MACE-MPA-0 (machine-learned potential) predicts that monoclinic Cd<sub>2</sub>BeZnS<sub>2</sub>Se<sub>2</sub> (Pm) has a formation enthalpy of -0.69 eV/atom.
rev-vdW-DF2 gives orthorhombic CaPdZn (Imma) (remark: doubtful: it includes the strain energy of another functional's geometry) a formation enthalpy of -0.61 eV/atom.
DFT (r2SCAN) gives tetragonal SnGe<sub>4</sub>C (I-4m2) a formation enthalpy of 0.51 eV/atom.
rSCAN predicts that rhombohedral BaSr<sub>2</sub>Y<sub>4</sub>O<sub>9</sub> (R3) (remark: doubtful: it includes the strain energy of another functional's geometry) has a formation enthalpy of -3.54 eV/atom.
hybrid DFT (HSE06) predicts that tetragonal Cu<sub>3</sub>PS<sub>4</sub> (I-42m) (remark: doubtful: it includes the strain energy of another functional's geometry) has a formation enthalpy of -0.39 eV/atom.
DFT (PBEsol) gives hexagonal MgCu<sub>3</sub>B (P6<sub>3</sub>/mmc) a formation enthalpy of 0.07 eV/atom.
DFT (PBEsol) predicts that trigonal Al<sub>3</sub>AsSb<sub>2</sub> (P3m1) has a formation enthalpy of -0.18 eV/atom.
GAM predicts that trigonal PbGe<sub>4</sub>C (P3m1) has a formation enthalpy of 0.58 eV/atom.
DFT (r2SCAN) predicts that trigonal Mn<sub>6</sub>N (P-31m) (remark: doubtful: a missing or small moment may come from starting with too little spin, or none) has a formation enthalpy of 0.28 eV/atom.
DFT (r2SCAN) predicts that tetragonal V<sub>3</sub>TiRh<sub>2</sub> (P4mm) has a formation enthalpy of -0.38 eV/atom.
mBEEF gives monoclinic In<sub>4</sub>Al<sub>2</sub>NSbAs<sub>4</sub> (Pm) (remark: doubtful: it includes the strain energy of another functional's geometry) a formation enthalpy of -0.23 eV/atom.
DFT (PBEsol) predicts that cubic Hf<sub>3</sub>ZrCN<sub>3</sub> (Pm-3m) has a formation enthalpy of -1.78 eV/atom.
DFT-LDA gives ScAgCuZn (F-43m) a formation enthalpy of -0.24 eV/atom.
DFT (r2SCAN) gives tetragonal TiTaAl<sub>6</sub> (P4/mmm) a formation enthalpy of -0.41 eV/atom.
DFT (r2SCAN) gives Mn2FeIn (P4/mmm) (remark: doubtful: it relaxed to a cell whose proportions differ from the given one's by over 8%) a formation enthalpy of 0.06 eV/atom.
hybrid DFT (HSE06) gives Pb4SnSe2Te3 (R3m) a formation enthalpy of -0.48 eV/atom.
PET-OMAD-S (machine-learned potential) gives tetragonal HfIrRhSn (I-4m2) a formation enthalpy of -0.73 eV/atom.
OFR2 gives Ru3Ni2 (Cmmm) (remark: doubtful: it includes the strain energy of another functional's geometry) a formation enthalpy of 0.16 eV/atom.
DFT (r2SCAN) predicts that LiRhF6 (R-3) has a formation enthalpy of -2.01 eV/atom.
PET-OMat-S (machine-learned potential) gives monoclinic Rb<sub>2</sub>ThCl<sub>4</sub>IBr (Cm) a formation enthalpy of -2.12 eV/atom.
mBEEF gives cubic MgPbF<sub>6</sub> (Fm-3m) a formation enthalpy of -2.71 eV/atom.
hybrid DFT (HSE06) gives orthorhombic Li<sub>4</sub>AgNI<sub>2</sub> (Immm) a formation enthalpy of -0.77 eV/atom.
rVV10 gives Tl2H2TeSe (P-1) (remark: doubtful: it relaxed to a cell whose proportions differ from the given one's by over 8%) a formation enthalpy of -0.02 eV/atom.
hybrid DFT (HSE06) predicts that tetragonal AgBSe<sub>2</sub> (I-42d) has a formation enthalpy of -0.15 eV/atom.
DFT (r2SCAN) gives tetragonal MgAg<sub>2</sub>SiTe<sub>4</sub> (I-42m) a formation enthalpy of -0.33 eV/atom.
DFT (r2SCAN) predicts that cubic LuPdCuSn (F-43m) has a formation enthalpy of -0.63 eV/atom.
PET-OMAD-S (machine-learned potential) predicts that W2ZrTiN4 (P3m1) has a formation enthalpy of -1.05 eV/atom.
DFT-LDA predicts that rhombohedral Ta<sub>2</sub>Nb<sub>2</sub>C<sub>3</sub> (R3m) (remark: doubtful: it includes the strain energy of another functional's geometry) has a formation enthalpy of -0.59 eV/atom.
DFT-LDA predicts that orthorhombic NbInPb (Cmcm) (remark: doubtful: it includes the strain energy of another functional's geometry) has a formation enthalpy of 0.20 eV/atom.
BLYP predicts that orthorhombic Na<sub>2</sub>PdClBr<sub>3</sub> (Amm2) has a formation enthalpy of -1.26 eV/atom.
PET-OMat-S (machine-learned potential) predicts that monoclinic AlB<sub>3</sub>PAs<sub>3</sub> (Pm) has a formation enthalpy of 0.02 eV/atom.
DFT-LDA predicts that orthorhombic Y<sub>2</sub>MnCo<sub>2</sub> (Immm) (remark: doubtful: it includes the strain energy of another functional's geometry) has a formation enthalpy of -0.12 eV/atom.